DFT results

1. orthorhombic Lu2Rh2Sb (Immm): r²SCAN+SOC electronic DOS in a window of about ±0.2 eV centered on the Fermi energy 0.373 states/eV per atom
2. MoPtCu (P-6m2): PET-OMAD-S (machine-learned potential) formation energy per atom -0.10 eV per atom
3. monoclinic Sr2Hf3O8 (C2/m), external pressure of 3 GPa: hybrid DFT (HSE06) calculated minimum direct band gap 6.201 eV
4. ZnAg2TiS4 (I-4): PBEsol+DMFT maximum long-time d-shell magnetic moment in the paramagnetic phase 0.027 μB, max. d-shell μ_inst 1.475 μB
5. orthorhombic SrPbBrCl3 (Pmm2): AM05 calculated band gap 2.99 eV
6. monoclinic SrNb2O6 (C2/m): DFT (r2SCAN) frequency of the lowest Γ-point optical mode (negative values denote imaginary frequencies) 111.1 1/cm, orientation-averaged phonon thermal conductivity at 300 K 6.059 W m⁻¹ K⁻¹, average lattice thermal conductivity of the isotopically pure crystal at 300 K 6.069 W m⁻¹ K⁻¹
7. tetragonal Sr2TeH2 (I4/mmm): PET-MAD-S 1.6+D3(BJ) (machine-learned potential) formation energy per atom -1.25 eV per atom
8. cubic Mo6CoCu (Pm-3): HISS calculated band gap 0.00 eV
9. rhombohedral BaB2GeO6 (R-3): hybrid DFT (HSE06) calculated band gap 6.15 eV
10. rhombohedral YAuSe2 (R-3m): MACE-MPA-0 (machine-learned potential) formation energy per atom -1.16 eV per atom
11. monoclinic AlBN2 (Cm), (001) in-plane biaxial strain of +1.5%: rev-vdW-DF2 (remark: without LO-TO splitting) highest-frequency Γ mode without LO–TO splitting 1101 1/cm
12. monoclinic Li2MgSnS4 (P2/m): HISS electron effective mass 0.42 m0
13. tetragonal SrIrSn (P4/nmm): BEEF-vdW formation energy per atom -0.47 eV per atom
14. tetragonal HfPtAg2 (I4/mmm): MACE-MPA-0 (machine-learned potential) volume 17.4 Å^3/atom
15. monoclinic BaW2S6 (C2/m): PET-MAD-S 1.6 (machine-learned potential) frequency of the lowest Γ-point optical mode (negative values denote imaginary frequencies) 49.60 1/cm
16. tetragonal Ba3Lu2O6 (I4/mmm): MACE-MPA-0 (machine-learned potential) volume 18.4 Å^3/atom
17. monoclinic ZnCd3SeS2Te (Cm): PET-OMat-S (machine-learned potential) compression modulus 47 GPa
18. monoclinic In2Al2N3P (Cm), +0.5% [001] uniaxial strain: DFT-PBEsol strain energy E_s 0.180 meV atom⁻¹, longitudinal stress in uniaxial tension (+) or compression (−) 0.771 GPa
19. Al5P2AsBi2 (I-4m2): DFT-PBEsol volume 25.0 Å^3/atom
20. rhombohedral Ta2W3Mn (R-3m): DFT-PBEsol electronic DOS in a window of about ±0.2 eV centered on the Fermi energy 1.088 states/eV per atom, spin polarisation of the electronic states near the Fermi level 23.22 %, arithmetic mean of the Voigt and Reuss shear moduli 83.81 GPa, Hill-averaged Young's modulus 227.1 GPa, C11 412.9 GPa, C12 215.7 GPa
21. trigonal In4Ga2As3Sb3 (P3m1): DFT (r2SCAN) volume 29.9 Å^3/atom
22. Mo2Pd5Ir (Amm2): DFT-PBEsol (remark: without LO-TO splitting) highest-frequency Γ mode without LO–TO splitting 233 1/cm
23. SrBe2PAs (I4mm): DFT-PBEsol frequency of the lowest Γ-point optical mode (negative values denote imaginary frequencies) 94.50 1/cm
24. Ta2PdAu3 (P4mm): DFT-PBEsol frequency of the lowest Γ-point optical mode (negative values denote imaginary frequencies) 73.24 1/cm
25. orthorhombic K2V2Br5Cl (Amm2): vdW-DF2 (remark: not the ground state) formation energy per atom -1.53 eV per atom
26. monoclinic LiSbS (P2_1/m): r²SCAN+rVV10 formation energy per atom -0.87 eV per atom
27. Fe2P-type Pd2Ge, biaxially strained by -3% in the (0001) plane, cell otherwise fixed: DFT-PBEsol (remark: without LO-TO splitting) highest-frequency Γ mode without LO–TO splitting 286 1/cm
28. tetragonal Co2PtNi (I4/mmm): EAM (force field) C44 91.96 GPa, VRH Poisson's ratio 0.366, isotropic aggregate V_P 4.559 km/s, polycrystalline shear wave velocity 2.098 km/s, Debye temperature from elastic constants 309.7 K
29. Sn3AsO4F3 (R3): vdW-DF2 formation energy per atom -1.90 eV per atom
30. rhombohedral Y3C (R-3c): DFT-PBEsol electronic DOS in a window of about ±0.2 eV centered on the Fermi energy 1.378 states/eV per atom
31. cubic V7Cu (Im-3m): DFT (r2SCAN) electron-phonon mass enhancement parameter λ 1.106, 300 K electron mean free path 1.533 nm
32. orthorhombic Al2Ga2SbAs3 (Pmm2), (001) in-plane biaxial strain of +1.5%: DD-RSH-CAM calculated minimum direct band gap 1.355 eV